Simulation summary

- pristine W(110), Mo(CO)6 adsorbed on a full inhibitor layer of isopropanol (bound by iPrOH → C3H7O* + ½ H2; 4.0 per nm²), in-plane cell area 1.48 nm²: rev-vdW-DF2//r2SCAN+rVV10 (remark: not checked against measurements; it binds more strongly between the inhibitors) adsorption energy for molecular (undissociated) adsorption, negative if favorable -0.33 eV
- methyl-terminated amorphous SiO2 with residual OH (2.8 Si-CH3 and 1.4 OH per nm²), a model of SiOCH, 2,2,6,6-tetramethyl-3,5-heptanedione (enol) adsorbed, in-plane cell area 1.45 nm²: optB88-vdW//r2SCAN+rVV10 (remark: not checked against measurements; one patch of a glass that a learned potential made; the slab may have a lower form) adsorption energy for molecular (undissociated) adsorption, negative if favorable -1.36 eV
- β-Si3N4(0001) with 6.0 OH and 6.0 NH per nm², carrying the product of Mo(CO)6 → Mo(CO)5* + CO, H2 adsorbed, 1.50 nm² cell: optB88-vdW//r2SCAN+rVV10 (remark: not checked against measurements; the slab has a lower form) adsorption energy for molecular (undissociated) adsorption, negative if favorable -0.11 eV
- pristine Ru(0001), HfI4 adsorbed on a full inhibitor layer of aniline (bound by aniline → C6H6N* + ½ H2; 1.9 per nm²), less one molecule per cell,, in-plane cell area 1.57 nm²: optB88-vdW//r2SCAN+rVV10 (remark: not checked against measurements) adsorption energy for molecular (undissociated) adsorption, negative if favorable -4.43 eV
- amorphous HfO2 film surface with an areal OH density of 6.7/nm², H2O adsorbed on a full inhibitor layer of CF3COOH (bound by CF3COOH + OH* → C2O2F3* + H2O; 4.2 per nm²), in-plane cell area 1.19 nm²: ωB97M-V//r2SCAN+rVV10 (remark: r2SCAN+rVV10 missed its lab check on layers' densities and losses; one patch of a glass that a learned potential made) adsorption energy for molecular (undissociated) adsorption, negative if favorable -1.29 eV
- dimerized Si(100)-(2×1) surface saturated with one Cl atom per dimer atom, PH3 adsorbed, in-plane cell area 1.18 nm²: r2SCAN+rVV10 (remark: not checked against measurements) adsorption energy for molecular (undissociated) adsorption, negative if favorable -0.15 eV
- pristine Mo(110), MoCl5 adsorbed on a full inhibitor layer of 1-hexyne (bound by BuCCH → C6H9* + ½ H2; 5.9 per nm²), in-plane cell area 1.54 nm²: r2SCAN+rVV10 (remark: not checked against measurements; the adsorbed precursor is ionized, so this holds only at about one per cell) adsorption energy for molecular (undissociated) adsorption, negative if favorable -1.12 eV
- amorphous Al2O3 with 7.2 OH per nm², H2 adsorbed on a full inhibitor layer of bis(dimethylamino)dimethylsilane (bound by SiMe2(NMe2)2 + H* → SiC4H12N* + C2H7N; 1.8 per nm²), 1.11 nm² cell: ωB97M-V//r2SCAN+rVV10 (remark: r2SCAN+rVV10 missed its lab check on layers' densities and losses; one patch of a glass that a learned potential made; the slab has a lower form) adsorption energy for molecular (undissociated) adsorption, negative if favorable -0.15 eV